First-principles data

| Compound | Space group | Case | Method | Remark | Result |
|---|---|---|---|---|---|
| Cr₂MoO₉ | P-3m1 | on the lattice of W2MoO9 | GGA-PBE | - | mean density of states in a window of roughly ±0.4 eV centred on EF 0.588 states/eV per atom; spin polarisation near the Fermi level -30.29 %; largest atomic spin magnetic moment 0.390 μ_B |
| ScNb2VB4 | P1 | P1 order with 50% unlike pairs | GGA-PBE | - | mean density of states in a window of roughly ±0.4 eV centred on EF 0.432 states/eV per atom; total energy with respect to the Amm2-ordered phase -18.26 meV atom⁻¹ |
| CGeSi₂ | Cm | +2.4% uniaxial strain along [100], other dimensions held | GGA-PBEsol | - | mean density of states in a window of roughly ±0.4 eV centred on EF 0.179 states/eV per atom; uniaxial stress σ (positive in tension) 5.247 GPa |
| C₆Hf₂NbTa₃ | Pm | -3% biaxial strain in the (001) plane | GGA-PBEsol | - | mean density of states in a window of roughly ±0.4 eV centred on EF 0.285 states/eV per atom; E_strain 41.42 meV atom⁻¹; mean biaxial stress (tension positive) -20.00 GPa |
| Sn2Re2SeTe7 | P3m1 | - | rVV10 | - | mean density of states in a window of roughly ±0.4 eV centred on EF 0.713 states/eV per atom |
| SnSi7 | P21/m | - | LDA | - | mean density of states in a window of roughly ±0.4 eV centred on EF 0.124 states/eV per atom |
| HfNb₂O₉Pb₃ | Cmmm | - | GGA-PBE | - | mean density of states in a window of roughly ±0.4 eV centred on EF 0.292 states/eV per atom |
| Ru5Si3 | Pbam | -0.8% biaxial strain in the (001) plane | GGA-PBEsol | doubtful: the average over energy may be far from the value at the Fermi level itself, and can even change the other way | mean density of states in a window of roughly ±0.4 eV centred on EF 0.711 states/eV per atom |